Calculated properties

rhombohedral CaGa2AsPO7 (R3) was studied in r2SCAN meta-GGA, where its volume equals 15 Å³/atom.